First-principles data

Task: estimate the r2SCAN+rVV10 result for the (331) Zn6Ru9GeSb8 surface [Fm-3m, no. 225].
Answer: surface energy 1.88 J/m2

Task: estimate the DFT (r2SCAN) result for a (321)-oriented surface of yttrium bismuth oxide (YBi3O6) [Ia-3, no. 206] (remark: perhaps lowered by a distortion).
Answer: surface energy 0.49 J/m2

Q: What does DFT (r2SCAN) give for the (0001) surface of Zn19S18 [P3m1]?
A: The surface energy is 0.63 J/m2.

Task: estimate the DFT (r2SCAN) result for the (100) surface of Ag2BiF5 [Pnma].
Answer: surface energy 0.33 J/m2